| formula | symmetry | case | method | remark | result |
|---|---|---|---|---|---|
| ordered WGe0.5Si1.5 | Amm2 | Bi_{Ge} center, doped with 16.7% bismuth | DFT (PBEsol) | - | density of states within about 0.4 eV of the Fermi level 0.184 states/eV per atom |
| TiMoSSe3 | P3m1 | neutral Se_{Mo} center, simulation box of 24 atoms | DFT-LDA | - | density of states within about 0.4 eV of the Fermi level 0.455 states/eV per atom |
| C14 W2Ni3Si | - | neutral Si_{Ni} center, simulation box of 36 atoms | DFT (PBE) | - | density of states within about 0.4 eV of the Fermi level 0.794 states/eV per atom; spin polarisation near the Fermi level -3.89 %; largest spin moment on one atom 0.225 μB |
| Hf2Pd | I4/mmm | neutral V_{Hf} center, simulation box of 27 atoms | DFT (PBEsol) | - | density of states within about 0.4 eV of the Fermi level 0.836 states/eV per atom |
| Li4CaCdGe2 | R-3m | - | DFT (r2SCAN) | - | density of states within about 0.4 eV of the Fermi level 0.221 states/eV per atom |
| Co3NiSi8 | Pmmm | Cu_{Co} center (site 1 of 2), 1 of 6 replaced | DFT (PBE) | - | density of states within about 0.4 eV of the Fermi level 0.211 states/eV per atom |
| Mn4CoIr3Si4 | Pm | - | r2SCAN+rVV10 | - | density of states within about 0.4 eV of the Fermi level 0.343 states/eV per atom; spin polarisation near the Fermi level -19.11 %; largest spin moment on one atom 3.523 μB |
| SnC | P3m1 | N_{C} center (site 1 of 3), 1 of 12 replaced | PW91 | - | density of states within about 0.4 eV of the Fermi level 0.153 states/eV per atom |
| AlB2 | P6/mmm | Zn substituting for Al, 1 in 18 | DFT (PBEsol) | doubtful | density of states within about 0.4 eV of the Fermi level 0.103 states/eV per atom |
| L12 Ag3Au | - | - | DFT (PBE) | - | density of states within about 0.4 eV of the Fermi level 0.281 states/eV per atom; shear modulus (Hill average) 28.17 GPa; Young's modulus (Hill average) 77.43 GPa; energy of mixing from Au and Ag in the Fm-3m structure -45.25 meV/atom |
| CsAgF3 | I4/mcm | neutral V_{Ag} center, simulation box of 30 atoms | DFT-LDA | - | density of states within about 0.4 eV of the Fermi level 0.247 states/eV per atom |
| NbWS2Se2 | P3m1 | Bi substituting for W, 1 in 4 | PBE+D3(BJ) | doubtful | density of states within about 0.4 eV of the Fermi level 0.542 states/eV per atom |